| crystal | symmetry | theory | result |
|---|---|---|---|
| Li2YScS4 | P2/m | r2SCAN meta-GGA | ⟨q_Bader⟩(Li) 0.91 e; ⟨q_Bader⟩(Y) 2.01 e; ⟨q_Bader⟩(Sc) 1.89 e; ⟨q_Bader⟩(S) -1.43 e |
| Hg2VO3(AsO4) | Cm | r2SCAN meta-GGA | ⟨q_Bader⟩(Hg) 1.24 e; ⟨q_Bader⟩(V) 2.28 e; ⟨q_Bader⟩(As) 2.85 e; ⟨q_Bader⟩(O) -1.09 e |
| C8H12O8Si | P-421c | r²SCAN+rVV10 | ⟨q_Bader⟩(H) 0.08 e; ⟨q_Bader⟩(Si) 3.32 e; ⟨q_Bader⟩(C) 0.79 e; ⟨q_Bader⟩(O) -1.33 e |
| CrNi6Rh2 | C2/m | r2SCAN meta-GGA | ⟨q_Bader⟩(Cr) 0.93 e; ⟨q_Bader⟩(Ni) -0.01 e; ⟨q_Bader⟩(Rh) -0.45 e |
| RhIr2Pt2 | C2/m | r2SCAN meta-GGA | ⟨q_Bader⟩(Rh) 0.20 e; ⟨q_Bader⟩(Ir) 0.05 e; ⟨q_Bader⟩(Pt) -0.15 e |
| Cu7Ga | Fm-3m | r2SCAN meta-GGA | ⟨q_Bader⟩(Cu) -0.04 e; ⟨q_Bader⟩(Ga) 0.26 e |
| Zr2GaAl3 | R-3m | r2SCAN meta-GGA | ⟨q_Bader⟩(Zr) 0.95 e; ⟨q_Bader⟩(Ga) -1.74 e; ⟨q_Bader⟩(Al) -0.05 e |
| SrCa2PdO5 | Immm | r2SCAN meta-GGA | ⟨q_Bader⟩(Sr) 1.63 e; ⟨q_Bader⟩(Ca) 1.56 e; ⟨q_Bader⟩(Pd) 1.49 e; ⟨q_Bader⟩(O) -1.25 e |
| Hf2FeAu | P4/mmm | r2SCAN meta-GGA | ⟨q_Bader⟩(Hf) 1.38 e; ⟨q_Bader⟩(Fe) -1.23 e; ⟨q_Bader⟩(Au) -1.54 e |
| Hf3Pt12Sn | P4/mmm | r2SCAN meta-GGA | ⟨q_Bader⟩(Hf) 2.01 e; ⟨q_Bader⟩(Pt) -0.60 e; ⟨q_Bader⟩(Sn) 1.18 e |
| C16H14CuO6 | P21/c | r²SCAN+rVV10 | ⟨q_Bader⟩(Cu) 1.28 e; ⟨q_Bader⟩(H) 0.15 e; ⟨q_Bader⟩(C) 0.24 e; ⟨q_Bader⟩(O) -1.21 e |
| FrAcMnSe3 | Cmcm | r²SCAN+rVV10 | ⟨q_Bader⟩(Fr) 0.81 e; ⟨q_Bader⟩(Mn) 1.04 e; ⟨q_Bader⟩(Ac) 1.99 e; ⟨q_Bader⟩(Se) -1.28 e |
| LiBC4O8 | Pnma | r2SCAN meta-GGA | ⟨q_Bader⟩(Li) 0.92 e; ⟨q_Bader⟩(B) 2.42 e; ⟨q_Bader⟩(C) 1.75 e; ⟨q_Bader⟩(O) -1.29 e |
| Sc3Zn2Ga4 | C2/m | r2SCAN meta-GGA | ⟨q_Bader⟩(Sc) 1.45 e; ⟨q_Bader⟩(Zn) -0.56 e; ⟨q_Bader⟩(Ga) -0.81 e |
| MoMnAs2 | Pmn21 | r2SCAN meta-GGA | ⟨q_Bader⟩(Mo) 0.68 e; ⟨q_Bader⟩(Mn) 0.80 e; ⟨q_Bader⟩(As) -0.74 e |
| Ca2AgIn5 | Cmcm | r2SCAN meta-GGA | ⟨q_Bader⟩(Ca) 1.39 e; ⟨q_Bader⟩(Ag) -0.89 e; ⟨q_Bader⟩(In) -0.38 e |
| SrLaNi2As2 | P-3m1 | r2SCAN meta-GGA | ⟨q_Bader⟩(Sr) 1.40 e; ⟨q_Bader⟩(La) 1.57 e; ⟨q_Bader⟩(Ni) -0.34 e; ⟨q_Bader⟩(As) -1.15 e |
| C9H9NO2 | P-1 | r²SCAN+rVV10 | ⟨q_Bader⟩(C) 0.26 e; ⟨q_Bader⟩(H) 0.17 e; ⟨q_Bader⟩(O) -1.23 e; ⟨q_Bader⟩(N) -1.35 e |
| BaAlSi5O2N7 | P1 | r2SCAN meta-GGA | ⟨q_Bader⟩(Ba) 1.61 e; ⟨q_Bader⟩(Al) 2.53 e; ⟨q_Bader⟩(Si) 3.22 e; ⟨q_Bader⟩(O) -1.71 e; ⟨q_Bader⟩(N) -2.40 e |
| AgIrCl2F4 | C2/m | r2SCAN meta-GGA | ⟨q_Bader⟩(Ag) 0.88 e; ⟨q_Bader⟩(Ir) 2.07 e; ⟨q_Bader⟩(Cl) -0.30 e; ⟨q_Bader⟩(F) -0.59 e |
| TmCoC2 | Amm2 | r2SCAN meta-GGA | ⟨q_Bader⟩(Tm) 1.83 e; ⟨q_Bader⟩(Co) 0.13 e; ⟨q_Bader⟩(C) -0.98 e |
| W2Be17 | R-3m | r2SCAN meta-GGA | ⟨q_Bader⟩(W) -1.25 e |
| nickel gallate (NiGa2O4) | R3m | r²SCAN+U | ⟨q_Bader⟩(Ni) 1.31 e; ⟨q_Bader⟩(Ga) 1.98 e; ⟨q_Bader⟩(O) -1.32 e |
| Sr2GaO3Cl | P4/nmm | r2SCAN meta-GGA | ⟨q_Bader⟩(Sr) 1.60 e; ⟨q_Bader⟩(Ga) 1.91 e; ⟨q_Bader⟩(O) -1.43 e; ⟨q_Bader⟩(Cl) -0.81 e |